{"compound": "amorphous form of InGaZnO4", "system": "In atom (neighbours O at 2.08, 2.12, 2.12, 2.16 and 2.39 Å; nearest metal Zn at 3.25 Å; 2.48 Å from the defect) at an O vacancy (charge +1; the missing O was bonded to 1 In, 1 Ga and 1 Zn; nearest metals Ga at 1.9 Å, Zn at 2.3 Å, In at 2.5 Å, Zn at 3.2 Å and In at 3.4 Å)", "method": "LAK on r²SCAN geometries", "remark": "a learned potential made the glass; it may ionize in a larger cell; this form is never the stable one in HSE06", "net s spin on the atom (in its PAW sphere) [electrons]": 0.007, "net p spin on the atom (in its PAW sphere) [electrons]": 0.002, "net d spin on the atom (in its PAW sphere) [electrons]": 0.002}